DFT results

- Sb in place of Si at the interface of Sc3Si5(11-20) on Si(001), 1.12×10¹⁴ per cm²: r2SCAN meta-GGA (remark: the Fermi level reaches a band edge; an idealized interface; this method failed its lab check) electron Schottky barrier height 0.03 eV, Schottky barrier height to p-type material, φ_Bp 0.74 eV
- GeSb2Te4(0001) on top of YI3(0001): r2SCAN+rVV10 with HSE06 band edges ΔE_v (GeSb2Te4 relative to YI3) 2.09 eV
- Zr3Tl on amorphous Al2O3: r2SCAN meta-GGA (remark: a learned potential made the glass; this method failed a lab check: effective work function on HfO₂) EWF 3.880 eV
- SrP(10-10) on top of Mg2GeO4(110): r2SCAN+rVV10 with HSE06 band edges ΔE_v (SrP relative to Mg2GeO4) 3.74 eV, ΔE_c (SrP relative to Mg2GeO4) -0.37 eV
- NiGa on GaN(10-10): r2SCAN meta-GGA interfacial energy 1.44 J/m²
- Sb in place of Si at the interface of MoSi2(110) on Si(001), 1.12×10¹⁴ per cm²: HSE06 hybrid DFT (remark: the reference site may not be converged; an idealized interface; the same calculation in r2SCAN failed its lab check) energy change on moving the impurity from bulk silicon to the interface -1.03 eV, interface segregation energy with respect to a bulk-like site in MoSi2 -2.18 eV, relative solute energy in bulk MoSi2 (solute in bulk Si taken as zero) 1.16 eV
- Hg0.3125Zn0.375Cd0.3125Se/MgSe on InP(001): HSE06+SOC ΔE_c (MgSe relative to Hg0.3125Zn0.375Cd0.3125Se) 1.435 eV, ΔE_v (Hg0.3125Zn0.375Cd0.3125Se relative to MgSe) 1.066 eV, theoretical energy gap of Hg0.3125Zn0.375Cd0.3125Se 1.023 eV, theoretical energy gap of MgSe 3.524 eV
- Ga(001)/Cu2MgSiS4(110): r2SCAN+rVV10 shortest nearest-neighbor distance across the interface 2.45 Å, potential step due to the interface dipole -0.36 eV
- P42/mnm RuO2(100) on Fddd Ag2SeO4(111): r2SCAN+rVV10 (remark: this method failed a lab check: work of separation) W_sep 0.59 J/m²
- ZnO(10-10) on top of NaF(100): r2SCAN+rVV10 with HSE06 band edges ΔE_v (ZnO relative to NaF) 3.01 eV, ΔE_c (ZnO relative to NaF) -3.31 eV
- ZrO2 with a largely disordered AlY metal gate, with 2 O/nm² at the interface: r2SCAN meta-GGA (remark: a learned potential made the glass; this method failed its lab check) EWF 3.282 eV
- Ge0.7Si0.3O2–4H-SiC interface: r2SCAN with hybrid band edges (remark: a learned potential made the glass) ΔE_v (4H-SiC relative to Ge0.7Si0.3O2) 3.811 eV
- monolayer GaTe on Ti(10-10): r2SCAN+rVV10 (remark: the sheet didn't stay whole) work of separation without relaxation 4.231 J/m², interlayer spacing at the contact 1.564 Å, work function Φ of the contact 3.727 eV, change in E_vac after adding the 2D layer 1.084 eV
- Cu(001) coating on LaScO3(001): r2SCAN+rVV10 metal–substrate distance 1.69 Å
- TiN on Cd2SeTe(001): r2SCAN with HSE06 band edges (remark: this method failed a lab check: a barrier's change between two contacts on one III–V crystal; this method failed a lab check: a barrier's change between two nitrides or other such compounds on Si or Ge) n-type Schottky barrier 0.14 eV, p-type Schottky barrier 0.96 eV
- PdS(001)/PbF4(001): r2SCAN+rVV10 W_sep 0.91 J/m², shortest nearest-neighbor distance across the interface 2.07 Å, potential step due to the interface dipole -3.13 eV
- NbB(010)/hexagonal CdS(10-10): r2SCAN+rVV10 with HSE06 band edges (remark: this method failed a lab check: a barrier's change between two metals on one substrate) n-type Schottky barrier -0.19 eV, p-type Schottky barrier 2.38 eV
- Li(111)/WSe2(0001): r2SCAN+rVV10 with HSE06 band edges (remark: this method failed a lab check: a barrier's change between two metals on one substrate) n-type Schottky barrier 0.40 eV, p-type Schottky barrier 1.01 eV
- Sc5Ge3(10-10)/AlInN2(100) [wurtzite (11-20)]: r2SCAN+rVV10 shortest nearest-neighbor distance across the interface 2.01 Å, potential step due to the interface dipole -0.45 eV
- Al(111) coating on zinc blende-structured SiC(110): r2SCAN+rVV10 (remark: this method failed its lab check) W_sep 2.57 J/m², work of adhesion W_ad (at most 2γ_metal) 2.06 J/m², θ_c 0 degrees; vs observed: Al on SiC: work of adhesion = 1.45 J/m² (1373 K, liquid metal)
- ML TiS3/ZrSiSe interface: r2SCAN+rVV10 work of separation without relaxation 0.304 J/m², interlayer spacing at the contact 3.335 Å, work function Φ of the contact 4.897 eV, change in E_vac after adding the 2D layer 0.180 eV
- Ag(111) coating on YSi(010): r2SCAN+rVV10 (remark: this method failed its lab check) W_sep 1.79 J/m², work of adhesion W_ad (at most 2γ_metal) 1.79 J/m², θ_c 63 degrees
- Mg2Si(110)/ZnSiAs2(110): r2SCAN+rVV10 W_sep 1.29 J/m², shortest nearest-neighbor distance across the interface 2.44 Å, potential step due to the interface dipole -0.73 eV
- cubic ZnS(110) on top of NbRuSb(110): r2SCAN+rVV10 with HSE06 band edges ΔE_v (ZnS relative to NbRuSb) -1.73 eV, ΔE_c (ZnS relative to NbRuSb) 0.68 eV
- In_Si at the Y3Si5(0001)/Si(111) interface, sheet concentration of 1.3×10¹⁴ atoms/cm²: HSE06 hybrid DFT (remark: a nearly equal site gives another shift; an idealized interface; the same calculation in r2SCAN failed its lab check) energy with respect to the main interfacial site when replacing Si in the silicon interior 1.14 eV, solute energy relative to the main interface site (Si site, third atomic layer on the Si side) 0.61 eV, ΔE (substituting for Si in Si atomic layer 2, relative to the main interface site) 0.00 eV, E(Si site, 2nd Y3Si5 atomic layer) − E(main interface site) 0.11 eV, energy at the Si site in bulk Y3Si5 relative to the main interface site -0.07 eV
- Cu on In2AsP(110): r2SCAN meta-GGA interfacial energy 0.97 J/m²
- β-(Al0.75In0.25)2O3/β-Ga2O3 interface on β-(Al0.75In0.25)2O3(010): a dielectric-dependent hybrid+SOC ΔE_c (β-Ga2O3 relative to β-(Al0.75In0.25)2O3) -0.811 eV, theoretical energy gap of β-(Al0.75In0.25)2O3 6.116 eV, theoretical energy gap of β-Ga2O3 5.055 eV
- Pnma SrZrO3(010) on P-6m2 WC(10-10): r2SCAN+rVV10 (remark: an idealized interface; this method failed its lab check) frozen-ion inverse interfacial capacitance -0.7 m²/F, clamped-ion equivalent oxide thickness change ΔEOT -0.2 Å
- Hf0.7Nd0.3O1.35N0.34–4H-SiC interface: dielectric-dependent PBE0 (remark: a learned potential made the glass; 4f levels left out) theoretical dielectric film band gap (E_g) 4.636 eV
- hexagonal MoTe2(0001) on top of cubic GaN(110): r2SCAN+rVV10 with HSE06 band edges ΔE_v (MoTe2 relative to GaN) 0.82 eV, ΔE_c (MoTe2 relative to GaN) -0.97 eV
- Cu2GeTe3(121)/LaGaO3(110): r2SCAN+rVV10 (remark: this method failed a lab check: work of separation) W_sep 0.77 J/m²
- Im-3m Ta(110) on P-421m BaTe3(100): r2SCAN+rVV10 with HSE06 band edges (remark: this method failed a lab check: a barrier's change between two metals on one substrate) n-type Schottky barrier 1.07 eV, p-type Schottky barrier 0.31 eV